Calculated properties

SnScSbTe₄, 2D form by r²SCAN (remark: doubtful) → E_vac − E_VBM 4.53 eV
SnMg₂Se₆Te, 2D form by PW91 (remark: doubtful) → E_vac − E_VBM 5.76 eV
PbSrPBr, 2D form by GGA-PBEsol (remark: doubtful) → E_vac − E_VBM 6.12 eV
bismuth sulphide (Bi₂S₃), 2D form, +3.6% biaxial strain in its plane by GGA-PBE → E_vac − E_VBM 6.56 eV
gallium monosulfide (GaS), 2D form, on the lattice of GaSe by GGA-PBEsol → E_vac − E_VBM 6.01 eV
Sn₂S₃Se, 2D form by GGA-PBE (remark: doubtful) → E_vac − E_VBM 6.10 eV
WCrO6, sheet, +2% biaxial strain in its plane by GGA-PBE (remark: doubtful) → E_vac − E_VBM 9.04 eV
Ge₂SeTe, 2D form, +6% biaxial strain in its plane by DFT-LDA → E_vac − E_VBM 5.02 eV